{"formula": "amorphous InGaZnO4 quenched at 3 K/ps", "case": "O atom (bonded to 1 In and 2 Zn; 3.77 Å from the defect) at an O vacancy (charge 0; the missing O was bonded to 1 In, 1 Ga and 2 Zn; nearest metals Zn at 1.7 Å, Ga at 1.8 Å, Zn at 2.3 Å, In at 2.4 Å and Zn at 2.9 Å)", "xc": "r2SCAN", "remark": "such values missed their lab check; a learned potential made the glass", "quadrupole coupling C_Q of ¹⁷O [MHz]": 3.58, "field-gradient asymmetry η": 0.19}
{"formula": "clean Cu(111) compared with amorphous HfO2 with an OH density of 6.7 nm⁻²", "case": "initial uptake of HfCl4 after the inhibitor pyridine (100 Pa; a full layer wherever it stays), precursor pressure at the surface 10 Pa", "xc": "transition-state theory on optB88-vdW//r2SCAN+rVV10 (no better than guessing on published processes)", "remark": "r2SCAN+rVV10 missed its lab check on sticking probabilities; first steps on ideal surfaces, not a film's selectivity; one patch of a glass that a learned potential made; the limits are for a further step that takes 1 s or no time; this approach missed its lab check on selectivity; uptake on Cu(111) is rough; uptake on HfO2 may be too high", "lower limit of log10 of the uptake rate on Cu(111) over that on HfO2 (150 °C)": -8.1, "lower limit of log10 of the uptake rate on Cu(111) over that on HfO2 (250 °C)": -9.6, "lower limit of log10 of the uptake rate on Cu(111) over that on HfO2 (350 °C)": -10.6, "upper limit of log10 of the uptake rate on Cu(111) over that on HfO2 (150 °C)": 0.0, "upper limit of log10 of the uptake rate on Cu(111) over that on HfO2 (250 °C)": 0.0, "upper limit of log10 of the uptake rate on Cu(111) over that on HfO2 (350 °C)": 0.0}
{"formula": "gaseous ScOBr⁺", "case": "doublet, cation of: bromooxoscandium", "xc": "ωB97X-D3(BJ)", "zero-point energy [eV]": 0.084}
{"formula": "gaseous CH2OH", "case": "name: hydroxymethyl radical", "xc": "binary-encounter-Bethe (BEB) theory on Hartree-Fock orbitals with an ωB97M-V threshold", "remark": "not checked against measurements", "total electron-impact ionization cross section at 10 eV [Å²]": 0.179, "total electron-impact ionization cross section at 12 eV [Å²]": 0.351, "total electron-impact ionization cross section at 15 eV [Å²]": 0.616, "total electron-impact ionization cross section at 20 eV [Å²]": 1.35, "total electron-impact ionization cross section at 30 eV [Å²]": 2.73, "total electron-impact ionization cross section at 50 eV [Å²]": 4.04}
{"formula": "gaseous Mo(SiH3O)(OH)Br2", "xc": "ωB97X-D3(BJ)", "dipole moment [D]": 1.79}
{"formula": "α-quartz SiO2(0001) with 9.7 geminal silanols per nm²", "case": "etch step (*O)SiCl3 + HCl(g) + H2O(g) → *OH + H2O(g) + SiCl4(g) (HCl breaking the last Si-O back bond, with H2O as the proton's relay; once the site has reacted with 1 HCl), 1.44 nm² cell", "xc": "r2SCAN+rVV10", "change in the cell's outward dipole (after the step, with any gaseous product gone, from the surface before the step) [e Å]": -0.12}
{"formula": "single Nb-for-Al substitution in the surface plane of IrAl(110) with mixed Al/Ir termination", "xc": "BEEF-vdW on rescaled rev-vdW-DF2 geometries", "remark": "the same calculation in rev-vdW-DF2 missed its lab check on pure metals", "substitution energy (Nb taken from solid Nb, Al returned to solid Al) [eV]": 0.96, "segregation energy (from the like site 4.4 Å deep, negative if this site is favored) [eV]": -0.68}
{"formula": "clean Mo(110)", "case": "surface Mo atom (bonded to 2 H and 10 Mo, and to S of the adsorbate; 0.1 Å above the adsorbate-free surface's top heavy atom) beside reacted H2S (split into S (on Mo) and 2 × H (on Mo)), surface coverage 0.89 nm⁻²", "xc": "PBEsol ΔSCF on r2SCAN+rVV10 geometries", "remark": "other products may be lower", "core-level Mo 3d5/2 binding energy (from the Fermi level, calibrated to one measured line) [eV]": 227.95, "core-level Mo 3d5/2 binding-energy shift (relative to the substrate's own line) [eV]": 0.06}
{"formula": "Si dangling bond with mixed back-bonding (two C, one N) near nitrided-SiO2-covered 4H-SiC(11-20)", "case": "0.6 Å into the 4H-SiC from interface 2, total charge 0, reaction: Si-H → H in one of that atom's back bonds", "xc": "HSE06", "remark": "one path at one site in one model; this method missed its lab check", "forward barrier [eV]": 3.17, "reverse barrier [eV]": 0.47, "reaction energy (final less initial state) [eV]": 2.70}
{"formula": "reaction Rh(acac)3* + O* → Rh(acac)2* + CH3C(O)2CHC(CH3)O* on Rh(111) precovered with 5.1 O per nm²", "case": "1.57 nm² cell, acac: acetylacetonate", "xc": "harmonic transition-state theory on optB88-vdW//rev-vdW-DF2", "remark": "the same calculation in rev-vdW-DF2 missed its lab check on clean surfaces' barriers; the barrier may be too low, as DFT didn't follow the whole path; DFT didn't follow the whole path; may be too fast, as any rise to the separated fragments isn't counted", "log10 of the forward rate constant in s⁻¹ (200 °C, per site at unit coverages)": -3.4, "log10 of the forward rate constant in s⁻¹ (300 °C, per site at unit coverages)": -0.3, "log10 of the forward rate constant in s⁻¹ (400 °C, per site at unit coverages)": 1.8}
{"formula": "first intermediate in the aqueous cleavage of the Si-O bond of SiH(OSiH3)2-OSiH3 (a cluster model of hydrogen silsesquioxane) by HF with H3O⁺", "case": "3 further explicit waters, etchant at 1 mol/L, its parts already together, associative path; at this point: adduct", "xc": "ωB97M-V/SMD//B3LYP-D4", "Si-O Wiberg bond order (bond to the leaving group)": 0.67, "intrinsic atomic orbital charge on the central Si [e]": 1.67, "intrinsic atomic orbital charge on the leaving O [e]": -0.99, "Si-F Wiberg bond order (new bond)": 0.51}
{"formula": "N on O's site in amorphous In-Ga oxide (In:Ga = 1:5)", "case": "at an O site originally bonded to Ga at 1.87 Å, Ga at 1.94 Å, In at 2.16 Å, Fermi level at the conduction band minimum, against ½N2 and ½O2", "xc": "DD-PBE0", "remark": "a learned potential made the glass; not checked against measurements, and a related check on crystals missed; one site in one model", "formation energy (charge -1) [eV]": 2.41}
{"formula": "single gas-phase pair of neutral Al and Ar atoms", "case": "lowest state found, E(AB) − E(A) − E(B)", "xc": "scalar-relativistic MP2", "remark": "not checked against measurements; less sure, as one determinant describes the pair poorly", "interaction energy (0.3 Å apart) [eV]": 2108.1}
{"formula": "hydroxylated monoclinic ZrO2(-111), with 4.5 bridging OH per nm²", "case": "(ethylcyclopentadienyl)(pyrrolyl)ruthenium adsorbed, 1.33 nm² cell, gas at 10 Pa", "xc": "transition-state theory on optB88-vdW//r2SCAN+rVV10", "remark": "not checked against measurements", "log10 of the equilibrium fractional coverage by the intact molecule, ignoring reactions (250 °C)": -0.1}
{"formula": "reaction Ti(N(CH3)2)(Cp)* → Ti(N(CH3)2)* + (Cp)* on Si/Ti-terminated C54-TiSi2(131) (axes a < b < c)", "xc": "harmonic transition-state theory on r2SCAN+rVV10//rev-vdW-DF2", "remark": "the same calculation in rev-vdW-DF2 missed its lab check on barriers; a much lower path may exist; the saddle is mainly another motion than the bond's breaking", "log10 of the forward rate constant in s⁻¹ (200 °C)": -9.9, "log10 of the forward rate constant in s⁻¹ (300 °C)": -5.7, "log10 of the forward rate constant in s⁻¹ (400 °C)": -2.8, "log10 of the backward rate constant in s⁻¹ (300 °C, per site at unit coverages)": 2.8}
{"formula": "bare Pt(111)", "case": "reaction Ru(tmm)(CO)3 → Ru(tmm)(CO)2* + CO* (Ru(tmm)(CO)3 = tricarbonyl(trimethylenemethane)ruthenium) at a full inhibitor layer of aniline (bound by aniline → aniline*; 1.8 per nm²), 1.67 nm² cell", "xc": "optB88-vdW//r2SCAN+rVV10", "remark": "not checked against measurements; the inhibitors move aside, over an unknown barrier; the top may be a constrained point on the way into the layer", "transition-state energy (relative to the separated reactants) [eV]": -0.18, "shift of the transition-state energy by the inhibitor (inhibited less uninhibited surface, each at its best site) [eV]": 2.85}
{"formula": "SiHN(CH3)2(ads) → N(CH3)2(ads) + SiH(ads) on Si-terminated t-WSi2(112)", "xc": "harmonic transition-state theory on rev-vdW-DF2", "remark": "this method missed its lab check on barriers; the surface itself rearranges", "log10 of the forward rate constant in s⁻¹ (200 °C)": 12.4, "log10 of the forward rate constant in s⁻¹ (300 °C)": 12.5, "log10 of the forward rate constant in s⁻¹ (400 °C)": 12.6}
{"formula": "splitting of a free SiF2BrI molecule into neutral SiF2Br and I fragments", "xc": "r2SCAN-D4//ωB97X-D3(BJ)", "remark": "not checked against measurements", "bond dissociation energy at 0 K [eV]": 3.15}
{"formula": "gas-phase reaction SiH3Me + NH3 → SiH3(NH2) + CH4", "xc": "transition-state theory on ωB97M(2)//PBE0-D3(BJ)", "remark": "not checked against measurements; the barrier from the reactants' complex may be much higher", "log10 of the rate per molecule in s⁻¹ under 100 Pa of the co-reactant (200 °C)": -20.6, "log10 of the rate per molecule in s⁻¹ under 100 Pa of the co-reactant (300 °C)": -16.4, "log10 of the rate per molecule in s⁻¹ under 100 Pa of the co-reactant (400 °C)": -13.5}
{"formula": "a-In–Ga–Zn–O with cation ratio In:Ga:Zn = 2:1:3", "case": "O atom (bonded to 1 Ga and 3 Zn at 1.86 to 2.08 Å), non-defective cell, melt-quench realization 1", "xc": "LAK on r2SCAN geometries", "remark": "such values missed their lab check; a learned potential made the glass", "quadrupole coupling C_Q of ¹⁷O [MHz]": 2.48}
{"formula": "diamond cubic silicon", "sg": "Fd-3m", "case": "defect pair of an interstitial H atom and a substitutional Sb dopant, charge 0, atom: Si with 1 H at 1.56 Å, 3 Si at 2.33 Å and 1 Sb at 2.88 Å, 1.6 Å from the defect", "xc": "r2SCAN ΔSCF", "remark": "such values missed their lab check; one k-point can split like atoms by about 0.3 eV; the frozen core may make Si's shifts 10 to 20% too large", "initial-state part of the Si 2p shift (relative to the perfect crystal) [eV]": -0.17, "final-state (screening) part of the Si 2p shift (relative to the perfect crystal) [eV]": 0.03}
{"formula": "second transition state in the aqueous oxidation of the Si-Sn bond of SiH2(OH)-SnH3 (a cluster model of SiGeSn) by HO2⁻", "case": "3 further explicit waters, etchant at 1 mol/L, multistep oxidation; at this point: Si-Sn breaks", "xc": "B3LYP-D4/C-PCM", "Si-Sn distance (bond to the leaving group) [Å]": 2.758, "magnitude of the imaginary frequency [cm-1]": 93}
{"formula": "polar orthorhombic Hf0.5Zr0.5O2 (space group 29) with cation-site Sb at 12.5% and compensating O vacancies on 3.12% of the O sublattice", "case": "fully relaxed, single Hf14Zr14Sb4O62 SQS", "xc": "PBEsol", "mean static permittivity (at fixed strain)": 28.4, "static permittivity along the long axis a (at fixed strain)": 24.3, "static permittivity along b (at fixed strain)": 29.5, "static permittivity along the polar axis c (at fixed strain)": 31.4}
{"formula": "substitutional F on the O site in amorphous Ga-Zn-O (Ga:Zn = 2:1)", "case": "O site, d(O–Ga) = 1.85, 2.03 Å and d(O–Zn) = 2.12, 2.15 Å in the pristine structure", "xc": "r2SCAN", "remark": "a learned potential made the glass; not checked against measurements; one site in one model; includes a lasting rearrangement of the glass", "transition level below conduction band (+1/-1) [eV]": -0.75}
{"formula": "a-HfO2 with a surface OH coverage of 6.7 per nm²", "case": "(tert-butyl)(dimethylamino)dimethylsilane adsorbed, lateral cell area 1.19 nm², under 10 Pa of gas", "xc": "transition-state theory on ωB97M-V//r2SCAN+rVV10", "remark": "not checked against measurements; one patch of a glass that a learned potential made", "log10 of the equilibrium fractional coverage by the intact molecule, ignoring reactions (250 °C)": -4.3}
{"formula": "elementary step CH3NH* → CH2NH* + H* at the Al/Co-terminated (110) surface of CoAl", "xc": "rev-vdW-DF2", "remark": "this method missed its lab check", "activation barrier from the adsorbed reactant [eV]": 0.45}
{"formula": "wurtzite Al0.67Sc0.33N with Gd on 12.5% of the cation sites", "case": "stress-free, one quasi-random Al26Sc16Gd6N48 cell, uniform polarization reversal through the layered hexagonal structure", "xc": "r2SCAN", "remark": "not checked against measurements", "switching barrier [meV per formula unit]": 121.8, "energy of the reversed state relative to the start, with the dopants left in place [meV per formula unit]": 10.9}
{"formula": "Fe in place of Ti paired with a vacancy of O at the head-to-tail 90° domain wall on (101) in tetragonal PbTiO3", "case": "charge +1, defect at (0.5, 0.5, 0.5) and (0, 0.5, 0.5) of the non-polar parent's cell, one defect per 89 Å² of wall", "xc": "r2SCAN on r2SCAN+rVV10 geometries", "remark": "not checked against measurements; the periodic cell distorts the wall's potential step; uncorrected for its images' field, which can attract the wall", "binding energy to the wall (positive if they attract) [eV]": 0.130, "size of its energy difference between the two domains [eV]": 0.136}
{"formula": "zinc blende GeSi", "sg": "F-43m", "case": "ordered structure model, 300 K, RTA", "xc": "HSE06 (partly with r2SCAN force constants) + Boltzmann transport (3- and 4-phonon and isotope scattering)", "remark": "the real, disordered material conducts heat much less well", "phonon frequency (below which 10% of the heat is carried) [THz]": 0.74, "phonon frequency (below which 50% of the heat is carried) [THz]": 2.2, "phonon frequency (below which 90% of the heat is carried) [THz]": 4.1}
{"formula": "a-Ta2O5 with a surface OH coverage of 4.7 per nm²", "case": "tetrakis(dimethylamido)hafnium adsorbed on a full inhibitor layer of butylphosphonic acid (bound by BuPO3H2 + OH* → PC4H10O3* + H2O; 4.7 per nm²), less one molecule per cell,, slab cell with a surface area of 1.27 nm²", "xc": "transition-state theory on HSE06-D3(BJ)//r2SCAN+rVV10", "remark": "not checked against measurements; one patch of a glass that a learned potential made; the reference layer relaxed to a lower form; the slab has a lower form; with estimated vibrations", "Arrhenius activation energy of molecular desorption (250 °C) [eV]": 0.77, "log10 of the rate constant of molecular desorption in s⁻¹ (150 °C)": 9.9, "log10 of the rate constant of molecular desorption in s⁻¹ (250 °C)": 11.7, "log10 of the rate constant of molecular desorption in s⁻¹ (350 °C)": 12.8}
{"formula": "SrPdIn", "sg": "Pnma", "case": "relaxed using the r2SCAN functional, b the shortest axis and c the longest", "xc": "r2SCAN + Boltzmann transport with a constant mean free path", "remark": "this method missed its lab check; the bands' parts of the mean Hall coefficient nearly cancel, so unequal scattering could change even its sign; so anisotropic that a polycrystal's value can lie far from the mean", "ordinary weak-field Hall coefficient at 295 K (negative if electron-like) (field along a) [×10⁻¹⁰ m³/C]": 3.10, "ordinary weak-field Hall coefficient at 295 K (negative if electron-like) (field along b) [×10⁻¹⁰ m³/C]": -4.17, "ordinary weak-field Hall coefficient at 295 K (negative if electron-like) (field along c) [×10⁻¹⁰ m³/C]": 3.04, "ordinary weak-field Hall coefficient at 295 K (negative if electron-like) (averaged over directions) [×10⁻¹⁰ m³/C]": 0.658}
{"formula": "Ge–Ge oxidation in GeH(GeH3)(OH)–GeH3 (Ge cluster model) by HO2⁻(aq)", "case": "explicit solvation by 3 extra H2O, etchant conc. 1 M, nonconcerted oxidation, alternate mechanism to the lowest found", "xc": "LC-ωPBE-D3(BJ)/SMD//B3LYP-D4", "remark": "this method missed its lab check; rough, as a constrained structure stands in for a saddle; ωB97M-V's barriers for Ge and SiGe are far above those from measured etch rates", "Gibbs energy barrier at 25 °C (largest rise from the reactants or any minimum reached first) [kJ/mol]": 117.1}